DFT results

Crystal; Space group; Functional; Result
(1 1 0) Sc3Tl surface; No. 221; DFT-r2SCAN; surface energy 1.42 J m-2
SrAg2GeSe4; No. 23; the study of doping limits (r2SCAN+rVV10, against HSE06's band edges); "EC − EF at the n-type doping limit 0.85 eV; p-type doping limit above the VBM -1.11 eV"
(0 1 0) Cu2CdSnTe3S surface; No. 8; DFT-r2SCAN; r2SCAN E_ads(CH4, molecular) -0.14 eV
AgInSnSe4; I-4; the study of doping limits (r2SCAN+rVV10, against HSE06's band edges); "EC − EF at the n-type doping limit 0.23 eV; p-type doping limit above the VBM 0.45 eV"